Computed values

Compound, System, Method, Remark, Result
"(N, F) co-doped SrTiO3 perovskite (1 N and 1 F on O sites per 8 f.u.)", "lowest arrangement found, stress-free, space group P1, pseudocubic axes a ≤ b ≤ c, single domain at 0 K and fixed strain", r²SCAN+rVV10 with PBEsol's Born charges and ε∞, "this method missed its lab check; a very soft mode makes the permittivity uncertain along one axis; functionals disagree on how polar it is; the cell is polar, so this may be a frozen ferroelectric's response; its symmetry isn't settled; omits the quantum motion that keeps real SrTiO3 non-polar", lower bound on the mean static permittivity 190; lower bound on the static permittivity along a 240; lower bound on the static permittivity along b 240; c-axis static κ 96.3
perovskite-structured SrTiO3, "(111) film at 0% biaxial strain, space group R3c, pseudocubic axes a ≤ b ≤ c, single domain at 0 K and fixed strain", r²SCAN+rVV10 with PBEsol's Born charges and ε∞, "this method missed its lab check; functionals disagree over twofold along one direction; functionals disagree on whether it's polar; the cell is polar, so this may be a frozen ferroelectric's response; its symmetry isn't settled; omits the quantum motion that keeps real SrTiO3 non-polar", lower bound on the mean static permittivity 410; static dielectric constant εs normal to the film plane 341; lower bound on the static permittivity along a 470; lower bound on the static permittivity along b 380; lower bound on the static permittivity along c 380
rutile TiO2 codoped with 2 Ga_Ti and 1 W_Ti per 8 f.u., "lowest arrangement found, stress-free, space group C2/m, the ideal rutile cell's axes a ≤ b, single domain at 0 K and fixed strain", LDA, the same calculation in r2SCAN+rVV10 missed its lab check; a very soft mode makes the permittivity uncertain along one axis; functionals disagree over twofold along one direction; functionals disagree on whether it's polar; its symmetry isn't settled; undoped rutile TiO2 comes out much too soft, lower bound on the mean static permittivity 250; lower bound on the static permittivity along a 340; lower bound on the static permittivity along b 340; c-axis static κ 67.2